Crystal; Space group; Case; Method; Remark; Result
Ra₂TeH₂; #139; -; PET-MAD-S 1.6 (machine-learned potential); -; "modulus of rigidity (Hill average) 11.74 GPa; E_VRH 31.09 GPa; ν (Hill average) 0.324; polycrystalline longitudinal sound velocity 2.680 km/s; transverse elastic wave velocity in the polycrystal 1.367 km/s; Debye temperature ΘD from the average sound velocity 145.6 K"
CdHgZn₂S₃Se; #8; -; DFT (r2SCAN); -; mean atomic volume 23.3 Å³/atom
Ta₂NbW₅(100) surface; #139; t_film = 6.8 Å; HSE12s; doubtful: it includes the strain energy of another functional's geometry; surface formation energy 3.55 J m-2
Ir₅Rh₄; #71; -; DFT (PBEsol); -; Debye temperature ΘD from the average sound velocity 468.0 K